Simulation summary

| compound | system | method | remark | result |
|---|---|---|---|---|
| gas-phase reaction e + GeOI2 → GeI2 + O⁺ + 2e | - | ωB97M-V//ωB97X-D3(BJ) | not checked against measurements | E_th (thermochemical, 0 K) 17.20 eV |
| amorphous HfO2 with 6.7 OH per nm² | reaction [CH3O3S]* + Hf(NMe2)4 → NMe2* + [CH3O3S]Hf(NMe2)3* (Hf(NMe2)4 = tetrakis(dimethylamido)hafnium) at a full inhibitor layer of methanesulfonic acid (bound by MeSO3H + OH* → CH3SO3* + H2O; 4.2 per nm²), less one molecule per cell,, 1.19 nm² cell | ωB97M-V//r2SCAN+rVV10 | not checked against measurements; in the adsorbed product the ligand only bridges to the surface; one patch of a glass that a learned potential made; the reference layer relaxed to a lower form | reaction energy to the adsorbed products, relative to the separated reactants -0.94 eV |